DFT results

With r2SCAN molecular dynamics, we obtain for the recoil ejection of GeH from the surface of Ge(100)-(2×1) in the aligned arrangement of SH and H, one of each per dimer, the SH all on the same side of the row (one run with GeH recoiling as a unit at an initial 7.901 eV along the outward normal, bound to the surface by 3 Ge–Ge bonds, its Ge starting 2.34 Å below the uppermost atom, 1.28 nm² supercell at 0 K) a rise of the GeH (at 126.38 fs) of 3.51 Å, a rise of the GeH (at 156.99 fs) of 4.01 Å, a rise of the GeH (at 190.96 fs) of 4.51 Å and a rise of the GeH (at 228.43 fs) of 5.01 Å.